DFT results

r2SCAN meta-GGA gives a dilute Au solute in hexagonal tungsten carbide (space group #187) an E_sol(Au_W) of 5.27 eV, an E_sol(Au_W) at the solubility limit of 5.27 eV, an Au_W defect relaxation volume ΔV_rel of 3.1 Å3 and an Au–vacancy binding energy for Au on the W site of 1.46 eV.